- interstitial H near the interface of non-crystalline SiO2 on β-Ga2O3(-201), 5.2 Å into the β-Ga2O3 from interface 1, bonded to 1 O at charge +1, bonded to 1 Ga at charge -1: DFT (r2SCAN) (remark: one site in one model; a metastable level in HSE06; the H stays a proton, with its electrons on the stack's own atoms; the same calculation in HSE06 missed its lab check) transition level above valence band of β-Ga2O3 (0/-1) 2.29 eV
- Ti on Ga's site with added H near the interface of amorphous Al2O3 on β-Ga2O3(-201), 2.3 Å into the β-Ga2O3 from interface 1: DFT (r2SCAN) (remark: one site in one model; one charge is only metastable; its depth differs with its charge; not checked against measurements) transition level above valence band of β-Ga2O3 (+1/0) 3.48 eV, transition level above valence band of β-Ga2O3 (+1/-1) 3.49 eV, transition level above valence band of β-Ga2O3 (0/-1) 3.50 eV